Simulation summary

| Crystal | Symmetry | Case | Functional | Remark | Substitutional energy [eV] |
|---|---|---|---|---|---|
| BaIrGe3 | I4mm | Si substituting for Ge (4-fold site), 1 in 15 | r2SCAN | - | -0.02 |
| TiW | R3, no. 146 | tantalum on the tungsten site (Ta(W)) (12-fold site), 1 in every 16 substituted | PET-OMat-S (machine-learned potential) | - | 0.11 |
| Al3Sr2Zn | Cm, no. 8 | calcium on the strontium site (Ca(Sr)) (site 2 of 2), 1 in every 8 substituted | WC | doubtful: it includes the strain energy of another functional's geometry | -0.02 |
| N3YZr2 | I4/mmm, no. 139 | carbon on the nitrogen site (C(N)) (next to 1 Y and 5 Zr), 1 in every 15 substituted | GAM | - | 1.30 |